| crystal | system | functional | remark | segregation energy at the preferred site with respect to the substitutional position in bulk Cu (negative = exothermic) [eV] |
|---|---|---|---|---|
| F solute at the Σ5(210)[001] STGB in fcc Cu | solute concentration at the boundary of 1 atom/0.86 nm² | r2SCAN | this method missed its lab check | -1.12 |